Relaxed structures from a DFT study of the etch step (*Ge)GeH3 + HCl(g) → *GeH + GeH3Cl(g) (HCl breaking the last Ge-Ge back bond) on Ge(111), with one H on each top Ge atom

They can include metastable forms, forms that only their symmetry keeps from distorting, and reference structures, such as a clean host or a free molecule. Many lattices were held, and may come from another functional. Learned potentials proposed many of the starting structures, and made any amorphous part.

A slab (1 Cl, 55 Ge and 21 H atoms), relaxed in r2SCAN+rVV10 with the first 27 atoms held:
77
Lattice="11.9997 0 0 -5.9999 10.3921 0 0 0 27.5" pbc="T T F"
H 0 0 6
H 4 0 6
H 8 0 6
H -2 3.464 6
H 2 3.464 6
H 6 3.464 6
H -4 6.928 6
H 0 6.928 6
H 4 6.928 6
Ge 0 0 7.541
Ge 4 0 7.541
Ge 8 0 7.541
Ge -2 3.464 7.541
Ge 2 3.464 7.541
Ge 6 3.464 7.541
Ge -4 6.928 7.541
Ge 0 6.928 7.541
Ge 4 6.928 7.541
Ge 0 2.309 8.358
Ge 4 2.309 8.358
Ge 8 2.309 8.358
Ge -2 5.773 8.358
Ge 2 5.773 8.358
Ge 6 5.773 8.358
Ge -4 9.237 8.358
Ge 0 9.237 8.358
Ge 4 9.237 8.358
Ge -0.001 2.31 10.791
Ge 3.998 2.309 10.795
Ge 7.998 2.31 10.795
Ge -2.001 5.774 10.796
Ge 2 5.773 10.796
Ge 6.004 5.771 10.797
Ge -4.001 9.239 10.795
Ge -0.004 9.24 10.796
Ge 4 9.237 10.796
Ge 1.999 1.155 11.613
Ge 5.998 1.156 11.614
Ge 10.002 1.155 11.608
Ge 0.001 4.617 11.609
Ge 4.002 4.618 11.613
Ge 8.003 4.617 11.622
Ge -2.002 8.083 11.614
Ge 1.999 8.083 11.612
Ge 6.001 8.081 11.614
Ge 10.006 1.155 14.049
Ge 0.004 4.615 14.05
Ge 2.005 1.152 14.056
Ge 5.996 1.152 14.058
Ge 4.003 4.618 14.059
Ge 8.004 4.617 14.066
Ge -1.999 8.088 14.058
Ge 2.011 8.077 14.054
Ge 6.003 8.081 14.061
Ge 0.005 0 14.844
Ge 8.007 0.001 14.829
Ge -1.992 3.46 14.845
Ge 2.004 3.46 14.844
Ge 0.004 6.923 14.831
Ge 4.002 0 14.857
Ge 6.005 3.459 14.85
Ge -3.992 6.926 14.85
Ge 4.007 6.924 14.866
H 0.007 0.005 16.394
H 4.002 0 16.405
H 8.029 0.019 16.381
H 6.009 3.447 16.4
H -1.978 3.452 16.395
H 2.001 3.455 16.394
H -3.979 6.929 16.4
H 0 6.897 16.382
Ge 3.966 6.942 17.286
H 1.035 8.658 17.744
H 2.701 6.243 17.788
H 3.949 8.385 17.794
H 5.187 6.23 17.86
Cl 0.254 9.091 18.661

A slab (1 Cl, 55 Ge and 21 H atoms), relaxed in r2SCAN+rVV10 with the first 27 atoms held:
77
Lattice="11.9997 0 0 -5.9999 10.3921 0 0 0 27.5" pbc="T T F"
H 0 0 6
H 4 0 6
H 8 0 6
H -2 3.464 6
H 2 3.464 6
H 6 3.464 6
H -4 6.928 6
H 0 6.928 6
H 4 6.928 6
Ge 0 0 7.541
Ge 4 0 7.541
Ge 8 0 7.541
Ge -2 3.464 7.541
Ge 2 3.464 7.541
Ge 6 3.464 7.541
Ge -4 6.928 7.541
Ge 0 6.928 7.541
Ge 4 6.928 7.541
Ge 0 2.309 8.358
Ge 4 2.309 8.358
Ge 8 2.309 8.358
Ge -2 5.773 8.358
Ge 2 5.773 8.358
Ge 6 5.773 8.358
Ge -4 9.237 8.358
Ge 0 9.237 8.358
Ge 4 9.237 8.358
Ge 0.001 2.312 10.794
Ge 3.999 2.311 10.792
Ge 8.003 2.31 10.794
Ge -1.998 5.775 10.794
Ge 2.001 5.776 10.796
Ge 6.005 5.776 10.797
Ge -4.002 9.241 10.797
Ge 0.003 9.242 10.794
Ge 4.005 9.239 10.798
Ge 2.001 1.158 11.616
Ge 6.001 1.16 11.607
Ge 10.004 1.156 11.615
Ge 0.003 4.62 11.614
Ge 4.004 4.62 11.606
Ge 8.005 4.618 11.614
Ge -1.997 8.086 11.604
Ge 2.005 8.086 11.616
Ge 6.003 8.082 11.63
Ge 6.002 1.16 14.047
Ge 4.005 4.621 14.047
Ge -1.993 8.093 14.043
Ge 2.004 1.161 14.058
Ge 10.005 1.156 14.059
Ge 0.005 4.622 14.058
Ge 8.011 4.62 14.055
Ge 2.004 8.093 14.062
Ge 6.007 8.087 14.082
Ge 4.006 0.006 14.84
Ge 8 0.012 14.845
Ge -1.992 3.463 14.847
Ge 2.009 3.47 14.846
Ge 6.007 3.468 14.834
Ge -3.98 6.928 14.838
Ge 0.002 6.934 14.838
Ge 4.001 6.922 14.834
Ge 0.009 0.01 14.854
H 0.024 0.032 16.404
H 7.983 0.037 16.391
H -1.989 3.46 16.397
H 2.02 3.477 16.397
H 6.005 3.456 16.386
H -3.94 6.912 16.388
H -0.011 6.934 16.389
H 3.981 6.873 16.376
H -1.991 10.384 16.391
H 6.142 7.618 17.629
Cl 3.713 9.13 18.454
Ge 5.447 7.937 18.943
H 4.927 6.681 19.628
H 6.314 8.785 19.862

A slab (1 Cl, 55 Ge and 21 H atoms), relaxed in r2SCAN+rVV10 with the first 27 atoms held:
77
Lattice="11.9997 0 0 -5.9999 10.3921 0 0 0 27.5" pbc="T T F"
H 0 0 6
H 4 0 6
H 8 0 6
H -2 3.464 6
H 2 3.464 6
H 6 3.464 6
H -4 6.928 6
H 0 6.928 6
H 4 6.928 6
Ge 0 0 7.541
Ge 4 0 7.541
Ge 8 0 7.541
Ge -2 3.464 7.541
Ge 2 3.464 7.541
Ge 6 3.464 7.541
Ge -4 6.928 7.541
Ge 0 6.928 7.541
Ge 4 6.928 7.541
Ge 0 2.309 8.358
Ge 4 2.309 8.358
Ge 8 2.309 8.358
Ge -2 5.773 8.358
Ge 2 5.773 8.358
Ge 6 5.773 8.358
Ge -4 9.237 8.358
Ge 0 9.237 8.358
Ge 4 9.237 8.358
Ge 0 2.311 10.797
Ge 4 2.309 10.794
Ge 8.001 2.305 10.795
Ge -2 5.767 10.797
Ge 1.998 5.77 10.797
Ge 6 5.773 10.794
Ge -4.001 9.239 10.794
Ge -0.002 9.235 10.794
Ge 4.002 9.236 10.794
Ge 2.001 1.154 11.613
Ge 6 1.151 11.613
Ge 10.003 1.152 11.615
Ge 0.001 4.616 11.631
Ge 4.002 4.618 11.611
Ge 7.998 4.613 11.613
Ge -2.002 8.078 11.606
Ge 2.001 8.08 11.604
Ge 6.002 8.081 11.614
Ge -2.009 8.082 14.049
Ge 2.018 8.081 14.046
Ge 2.001 1.15 14.054
Ge 6 1.15 14.056
Ge 10.003 1.15 14.058
Ge -0.001 4.604 14.082
Ge 4 4.618 14.052
Ge 7.997 4.61 14.055
Ge 5.998 8.077 14.058
Ge 5.998 3.459 14.847
Ge 0.007 6.934 14.813
Ge 8 6.918 14.843
Ge -5.995 10.387 14.847
Ge -1.998 10.388 14.843
Ge 2.003 10.388 14.842
Ge 2.011 3.456 14.852
Ge 9.99 3.454 14.858
Ge 4.006 6.92 14.868
H 2.032 3.444 16.4
H 9.974 3.444 16.404
H 6.003 3.454 16.397
H -3.986 6.92 16.393
H 0.01 6.982 16.374
H -5.987 10.391 16.396
H -1.996 10.381 16.393
H 2.002 10.382 16.392
Ge 3.989 6.91 17.289
H -0.002 5.578 17.571
H 2.732 6.203 17.791
H 5.218 6.171 17.814
H 4.003 8.343 17.818
Cl -0.059 4.697 18.509

A slab (1 Cl, 55 Ge and 21 H atoms), relaxed in r2SCAN+rVV10 with the first 27 atoms held:
77
Lattice="11.9997 0 0 -5.9999 10.3921 0 0 0 27.5" pbc="T T F"
H 0 0 6
H 4 0 6
H 8 0 6
H -2 3.464 6
H 2 3.464 6
H 6 3.464 6
H -4 6.928 6
H 0 6.928 6
H 4 6.928 6
Ge 0 0 7.541
Ge 4 0 7.541
Ge 8 0 7.541
Ge -2 3.464 7.541
Ge 2 3.464 7.541
Ge 6 3.464 7.541
Ge -4 6.928 7.541
Ge 0 6.928 7.541
Ge 4 6.928 7.541
Ge 0 2.309 8.358
Ge 4 2.309 8.358
Ge 8 2.309 8.358
Ge -2 5.773 8.358
Ge 2 5.773 8.358
Ge 6 5.773 8.358
Ge -4 9.237 8.358
Ge 0 9.237 8.358
Ge 4 9.237 8.358
Ge 0 2.311 10.796
Ge 4.002 2.312 10.795
Ge 8.002 2.307 10.796
Ge -1.999 5.77 10.794
Ge 2.002 5.775 10.794
Ge 6 5.771 10.793
Ge -3.999 9.24 10.793
Ge 0.001 9.239 10.793
Ge 4.001 9.241 10.795
Ge 2.003 1.157 11.611
Ge 6.001 1.155 11.614
Ge 10.003 1.155 11.628
Ge 0.004 4.619 11.614
Ge 4.001 4.62 11.617
Ge 8.001 4.616 11.61
Ge -1.998 8.081 11.606
Ge 2.002 8.083 11.607
Ge 6.002 8.08 11.603
Ge -1.995 8.08 14.048
Ge 2.007 8.078 14.048
Ge 5.997 8.07 14.042
Ge 2.013 1.157 14.054
Ge 6.005 1.155 14.058
Ge 9.993 1.159 14.077
Ge -0.001 4.615 14.056
Ge 4 4.621 14.061
Ge 7.999 4.617 14.053
Ge 2.001 3.463 14.85
Ge 6.002 3.463 14.849
Ge -3.995 6.927 14.835
Ge 0.007 6.925 14.836
Ge -5.99 10.383 14.816
Ge -1.99 10.385 14.842
Ge -2.001 3.472 14.853
Ge 4.003 6.927 14.864
Ge 1.997 10.381 14.854
H -1.996 3.492 16.4
H 2.006 3.457 16.4
H 6.011 3.456 16.398
H -3.996 6.93 16.386
H 0.003 6.928 16.386
H -5.949 10.353 16.377
H -1.988 10.38 16.392
H 1.989 10.367 16.402
Ge 4.026 6.952 17.285
H 10.817 0.582 17.621
H 5.157 6.068 17.807
H 2.696 6.436 17.83
H 4.242 8.38 17.782
Cl 10.114 1.155 18.535
